First-principles data

Crystal & Space group & Case & Functional & Remark & Result \\
\hline
Hf$_{0.5}$Zr$_{0.5}$O$_{2}$ on Si(001) with an interfacial SiO$_{2}$ layer & - & Hf atom (bonded to 6 O at 1.95 to 2.48 Å; 0.8 Å into the amorphous SiO2 from the SiO2/Hf0.5Zr0.5O2 interface nearest the channel's lower face) in a stack & HSE06 ΔSCF & atoms' shifts narrowly missed their lab check; one small model of the interface; a final state kept from drawing electrons into an empty level; the frozen core made Hf's shifts 21% too large in test molecules; includes this model's interface dipole & ΔE$_{B}$(Hf 4f) referenced to the average line position inside the a-Hf$_{0.5}$Zr$_{0.5}$O$_{2}$ layer 0.59 eV \\
non-crystalline HfO$_{2}$ layer over a non-crystalline Al$_{2}$O$_{3}$ underlayer & - & Hf atom (bonded to 6 O at 1.97 to 2.49 Å; 3.8 Å from the defect's centre; 0.5 Å into the amorphous HfO2 from the interface) at an O vacancy (charge 0; 4.1 Å into the amorphous HfO2 from the interface) in a stack & PBEsol ΔSCF on HSE06 geometries & atoms' shifts narrowly missed their lab check; one small model of the interface; the frozen core made Hf's shifts 21% too large in test molecules & Hf 4f core-level shift relative to the same atom in the defect-free structure -0.56 eV; Hf 4f binding-energy shift excluding final-state screening, vs. the same atom with no defect 0.02 eV; contribution of final-state screening to the hafnium 4f XPS shift compared with the same atom without the defect -0.58 eV \\
o-phase Hf$_{0.5}$Zr$_{0.5}$O$_{2}$(100) on an amorphous SiO$_{2}$ layer & - & Hf atom (bonded to 7 O at 2.04 to 2.23 Å; 6.2 Å from the defect's centre; 4.0 Å into the orthorhombic Hf0.5Zr0.5O2 from the interface) at interstitial H (charge +1; 2.2 Å into the orthorhombic Hf0.5Zr0.5O2 from the interface) in a stack & r2SCAN ΔSCF on HSE06 geometries & atoms' shifts narrowly missed their lab check; one small model of the interface; the alloy is an ordered stand-in; the frozen core made Hf's shifts 21% too large in test molecules & core-level Hf 4f binding-energy shift (relative to the mean line inside the orthorhombic Hf0.5Zr0.5O2 without the defect) 0.04 eV \\
monoclinic HfO2 & P21/c & Al on Hf's site next to a vacancy of O, charge -1, on the O site with 4 Hf at 2.14 to 2.25 Å, atom: Hf with 6 O at 2.06 to 2.24 Å, 2.1 Å from the defect & PBEsol ΔSCF on r2SCAN geometries & such values missed their lab check, which had only other elements; the frozen core may make Hf's shifts 10 to 20% too large & Hf 4f core-level shift (CLS) referenced to the ideal bulk crystal -0.84 eV \\
HfSiO4 & I41/amd & N on O's site next to interstitial H, charge 0, atom: Hf with 7 O at 2.09 to 2.31 Å, 1 N at 2.17 Å and 1 H at 2.40 Å, 2.2 Å from the defect & r2SCAN ΔSCF & such values missed their lab check, which had only other elements; the frozen core may make Hf's shifts 10 to 20% too large & Hf 4f core-level shift (CLS) referenced to the ideal bulk crystal -0.21 eV; Hf 4f initial-state CLS vs. defect-free bulk -0.17 eV; final-state term of the Hf 4f CLS (referenced to the defect-free bulk) -0.04 eV \\
a-HfO$_{2}$ between platinum (111) contacts & - & Hf atom (bonded to 7 O at 2.07 to 2.37 Å; 5.5 Å into the amorphous HfO2 from the electrode's outer plane) in a stack & r2SCAN ΔSCF & atoms' shifts narrowly missed their lab check; one small model of the interface; the stack has a lower, rebuilt form; the shift's zero is unsure by a few tenths of an eV; the frozen core made Hf's shifts 21% too large in test molecules & Hf 4f CLS vs. mean BE in a-HfO$_{2}$ at 3–5.5 Å from the metal 0.21 eV \\
Al-doped HfO2/SiO2 on Si(001) & - & Hf atom (bonded to 5 O at 1.99 to 2.14 Å; 2.6 Å into the amorphous HfO2 from the SiO2/HfO2 interface nearest the channel's lower face) in a stack & r2SCAN ΔSCF on HSE06 geometries & atoms' shifts narrowly missed their lab check; one small model of the interface; a final state kept from drawing electrons into an empty level; the frozen core made Hf's shifts 21% too large in test molecules & ΔE$_{B}$(Hf 4f) referenced to the average line position inside the a-HfO$_{2}$ layer -0.12 eV \\
HfO$_{2}$ on the Ga-terminated GaAs(001) surface & - & Hf atom (bonded to 7 O at 1.99 to 2.83 Å; 2.9 Å into the amorphous HfO2 from the interface) in a stack & HSE06 ΔSCF & atoms' shifts narrowly missed their lab check; one small model of the interface; the frozen core made Hf's shifts 21% too large in test molecules & ΔE$_{B}$(Hf 4f) referenced to the average line position inside the a-HfO$_{2}$ layer -0.23 eV \\